* Hf5Ge3C [P63/mcm], no spin: DFT (r2SCAN) density 12.16 g/cm³, cohesive energy 6.53 eV/atom, states at Fermi level 0.513 per eV per atom
* SrPtIn2 [Cmcm]: DFT (r2SCAN) net moment 0.00 μB/atom
* FeGaAl [P4/nmm]: DFT (r2SCAN) largest atomic moment 1.39 μB, magnetisation 0.00 T, size of the spin polarisation at Fermi level 0.00 %, lead of parallel spins over the best other order -146 meV per magnetic atom
* Cu₂HgGeSe₂S₂(100) slab [C2]: RPBE (remark: relaxed again to a volume 9% larger than its try's) adsorption energy of H by RPBE 0.83 eV
* ZnIn₂GeN₄(110) slab [I-42m]: r2SCAN+rVV10 (remark: from the mean of two faces 0.9 eV apart) semilocal electron affinity 5.02 eV, semilocal ionisation energy 5.78 eV
* Y₄TiSi₂O₉F₆ [Cmcm]: r2SCAN+rVV10 energy of formation -3.90 eV/atom
* ScNbNi₆ [P6₃/mmc]: DFT (r2SCAN) volume 12.1 Å³/atom
* Ti₂GeO₆ [Ibam]: DFT (r2SCAN) net moment 0.00 μB/atom
* CaTb2Se4 [Pnma]: r2SCAN+rVV10 bulk modulus 59 GPa
* Na₂MgGeO₄(123) slab [I-4]: DFT (r2SCAN) surface energy 1.14 J/m2
* ScBO₃ [C2/c]: a fit to the RPA's screening (on r2SCAN's bands) inverse range of the screening 1.47 Å⁻¹
* LuTiSi [P4/nmm]: DFT (r2SCAN) energy of formation -0.73 eV/atom